Relaxed structures from a DFT study of these cases:
- SiH2I2 adsorbed on a full inhibitor layer of aniline (bound by aniline → C6H6N* + ½ H2; 2.7 per nm²) on bare W(110)
- the reaction [C6H5N]H* + SiH2I2 → [C6H5N]SiH2I* + HI at a full inhibitor layer of aniline (bound by aniline → C6H6N* + ½ H2; 2.7 per nm²) on bare W(110)
- the reaction SiH2I2 → SiH2I* + I* at a full inhibitor layer of aniline (bound by aniline → C6H6N* + ½ H2; 2.7 per nm²) on bare W(110)
- SiH2I2 adsorbed on a full inhibitor layer of aniline (bound by aniline → C6H6N* + ½ H2; 2.7 per nm²), less one molecule per cell, on bare W(110)
- the reaction SiH2I2 → SiH2I* + I* at a full inhibitor layer of aniline (bound by aniline → C6H6N* + ½ H2; 2.7 per nm²), less one molecule per cell, on bare W(110)

They can include metastable forms and reference structures, such as a clean host or a free molecule. Learned potentials proposed many of the starting structures, and made any amorphous part.

A slab (C18H20I2N3SiW84), relaxed in r2SCAN+rVV10 with the first 42 atoms held:
128
Lattice="12.9382 0 0 -5.9863 11.47 0 0 0 22.5" pbc="T T F"
W 3.862 0.273 6
W 11.586 0.819 6
W 6.373 1.365 6
W 1.159 1.912 6
W 8.883 2.458 6
W 3.669 3.004 6
W -1.545 3.55 6
W 6.179 4.096 6
W 0.965 4.643 6
W 8.69 5.189 6
W 3.476 5.735 6
W -1.738 6.281 6
W 5.986 6.827 6
W 0.772 7.374 6
W 8.497 7.92 6
W 3.283 8.466 6
W -1.931 9.012 6
W 5.793 9.558 6
W 0.579 10.104 6
W -4.635 10.651 6
W 3.09 11.197 6
W 0 0 8.235
W 7.724 0.546 8.235
W 2.51 1.092 8.235
W 10.235 1.639 8.235
W 5.021 2.185 8.235
W -0.193 2.731 8.235
W 7.531 3.277 8.235
W 2.317 3.823 8.235
W 10.042 4.37 8.235
W 4.828 4.916 8.235
W -0.386 5.462 8.235
W 7.338 6.008 8.235
W 2.124 6.554 8.235
W -3.09 7.101 8.235
W 4.635 7.647 8.235
W -0.579 8.193 8.235
W 7.145 8.739 8.235
W 1.931 9.285 8.235
W -3.283 9.832 8.235
W 4.441 10.378 8.235
W -0.772 10.924 8.235
W 3.872 0.274 10.441
W 0.756 7.381 10.439
W 3.286 8.445 10.435
W 0.583 10.092 10.445
W 3.12 11.18 10.429
W 11.59 0.836 10.458
W 6.363 1.365 10.474
W 1.151 1.918 10.522
W 8.883 2.457 10.493
W 3.648 3.011 10.481
W -1.548 3.563 10.462
W 6.202 4.079 10.468
W 0.976 4.639 10.479
W 8.691 5.182 10.476
W 3.464 5.741 10.485
W -1.75 6.3 10.453
W 5.999 6.813 10.467
W 8.476 7.922 10.467
W -1.93 9.023 10.482
W 5.803 9.551 10.516
W -4.629 10.657 10.496
W 7.834 0.488 12.628
W 10.254 1.672 12.635
W 10.03 4.375 12.634
W 4.847 4.863 12.642
W -0.412 5.495 12.614
W 2.084 6.561 12.633
W 1.93 9.244 12.627
W -3.293 9.834 12.615
W 4.414 10.411 12.587
W 2.622 1.074 12.702
W 5.023 2.169 12.657
W -0.157 2.748 12.669
W 7.537 3.235 12.736
W 7.313 6.003 12.7
W -3.125 7.133 12.667
W 4.623 7.632 12.717
W 7.094 8.741 12.69
W -0.72 10.936 12.7
W 12.797 0.004 12.824
W -0.579 8.271 12.752
W 2.274 3.909 12.856
N 6.256 2.112 14.364
H -0.581 5.265 14.429
N 2.623 5.58 14.416
N 1.014 3.082 14.451
Si -1.509 6.682 14.49
H -3.206 6.823 14.485
C 6.52 0.696 14.551
C 3.999 5.985 14.595
C -5.082 10.345 14.608
C -3.73 11.016 14.575
C 1.034 1.677 14.663
C 7.901 0.312 14.789
C 2.31 1.004 14.823
C 4.93 4.899 14.829
C -0.216 9.826 14.834
C 2.213 10.35 14.767
C 6.342 5.237 14.883
C 6.79 6.588 14.927
C 4.375 7.355 14.894
C 5.789 7.66 14.862
C 1.178 9.36 14.863
C -0.538 11.239 14.856
C -0.205 1.029 14.994
H 7.901 9.309 14.959
H -2.951 10.452 15.099
C 6.696 11.093 15.063
H 6.098 2.621 15.233
I 9.655 3.324 15.191
H 0.598 3.628 15.204
H 3.194 10.08 15.16
H 11.892 1.627 15.323
H 7.016 4.5 15.305
H 2.06 5.577 15.266
H 4.589 0.124 15.409
H 8.527 0.965 15.379
H 4.555 4.03 15.361
H 3.672 8.012 15.391
H 1.377 8.443 15.406
H 6.055 8.589 15.35
H -0.933 9.204 15.357
H 7.714 6.789 15.455
H 5.848 10.594 15.514
H 3.002 1.415 15.552
I -1.399 6.691 16.988
